- 4H-MnBaO3 [P63/mmc]: r²SCAN density 6.31 g/cm³, energy above competing phases 14 meV/atom, cohesive energy 5.36 eV/atom [experiment: MnBaO3 (β, hexagonal, P63/mmc): density = 6.07 g/cm³ (pycnometry)]
- tetragonal BiIn3Ag [P4/nmm]: r²SCAN bulk modulus 37 GPa